Calculated properties

- PbCdSnTe3 [Cm], +4.5% uniaxial strain parallel to [100]: GGA-PBEsol a-axis lattice constant 20.15 Å, unit cell dimension b 4.401 Å, cell parameter along the c axis 8.770 Å, mass per unit volume 7.248 g/cm^3, mean distance to the closest neighbouring atom 3.022 Å, smallest first-neighbour distance of tin 3.055 Å
- InAlN2 [P3m1]: GGA-PBEsol reciprocal of the direction-averaged inverse hole effective mass 0.395 m_e
- InGaPSb [P3m1]: MACE-MPA-0+D3(BJ) (machine-learned potential) softest optical mode frequency at q = 0 (negative if unstable) 50.99 cm^-1
- Mo2SSe3, 2D slab, isotropic in-plane strain of +1.5%: GGA-PBEsol (remark: doubtful) electron affinity (EA) 3.9 eV
- GeSb2S2Te2, 2D slab: GGA-PBE (remark: doubtful) E_vac − E_VBM 4.8 eV
- GaAl6PAs6 [Imm2]: GGA-PBE a-axis lattice constant 4.035 Å, unit cell dimension b 4.035 Å, cell parameter along the c axis 39.84 Å, mass per unit volume 3.646 g/cm^3, mean distance to the closest neighbouring atom 2.464 Å, smallest first-neighbour distance of aluminum 2.416 Å
- CuTaTe3 [Amm2]: PET-OMAD-S (machine-learned potential) softest optical mode frequency at q = 0 (negative if unstable) 49.18 cm^-1
- TiV3O6 [R3], +1% biaxial strain in the (0001) plane, other dimensions held: GGA-PBEsol mean distance to the closest neighbouring atom 1.963 Å, smallest first-neighbour distance of titanium 1.949 Å, maximum first-shell bond length around titanium 2.065 Å
- SnHfSi2O8 [Cmmm]: GGA-PBE bulk modulus B 229 GPa
- AgPt3Au2 [C2], +1.6% equibiaxial strain in (001): optB88-vdW DOS within ~0.2 eV of EF 0.686 states/eV per atom
- TiWN [P3m1]: PET-OMat-S (machine-learned potential) mean atomic volume 12 Å^3/atom
- Mg4SeTe3 [P3m1], -0.5% biaxial strain in the (0001) plane: HSE06@PBE computed Eg^dir 2.871 eV
- GaB5N6 [P-62m], at the lattice parameters of InB5N6: r²SCAN+D3(BJ) mean distance to the closest neighbouring atom 1.521 Å, average of the 3 shortest interatomic distances from the Ga site 1.796 Å
- Rb2HgF4 [I4/mmm]: AM05 mean atomic volume 20 Å^3/atom
- ZrSi5N8 [Pm]: GFN1-xTB (tight binding) mean atomic volume 12 Å^3/atom
- RuNi2Cd [Fm-3m]: SCAN net magnetization 0.7 μ_B/atom